Calculated properties

r2SCAN+rVV10 with HSE06 band edges gives interstitial Bi in Ca2BiF in P21/c an ε(+2/+1) − E_v of 0.04 eV, an E_c − ε(+2/+1) of 1.52 eV, an ε(+1/0) − E_v of 0.58 eV, a donor ionization energy (+1/0) of 0.97 eV, an acceptor ionization energy (0/−1) of 0.60 eV and an E_c − ε(0/−1) of 0.96 eV. PBE0 gives Al on Si's site next to interstitial O in β-Si3N4 in P63/m an ε(+1/0) − E_v of 0.43 eV and an acceptor ionization energy (0/−1) of 1.08 eV. r2SCAN with HSE06 band edges predicts that carbon on the phosphorus site in chalcopyrite MgGeP2 has an acceptor ionization energy (0/−1) of 0.36 eV and an E_c − ε(0/−1) of 1.75 eV. hybrid DFT (HSE06) gives In on Cd's site in HgCd2Se2S in Cmc21 an ε(+1/0) − E_v of 1.20 eV and a donor ionization energy (+1/0) of 0.00 eV.